DFT results

| formula | case | theory | remark | isotropic 33S hyperfine splitting constant of the atom bearing the most spin density, in the +3 charge state [MHz] |
|---|---|---|---|---|
| an O vacancy with added S near the interface of amorphous SiO2 on amorphous InGaZnO4 | 0.8 Å into the amorphous InGaZnO4 from interface 1 | HSE06 hybrid DFT | one site in one model; this method missed its lab check | 15.5 |